Calculated properties

According to r2SCAN meta-GGA, Na2InGaS4 (sodium indium gallium sulfide) (I-4) (remark: without LO-TO splitting) has a highest optical phonon frequency at Γ of 356 cm⁻¹.
According to PET-OMat-S (machine-learned potential), Sc2NbVO7 (scandium niobium vanadium oxide) (Cm) has a V/N of 14.1 Å^3/atom.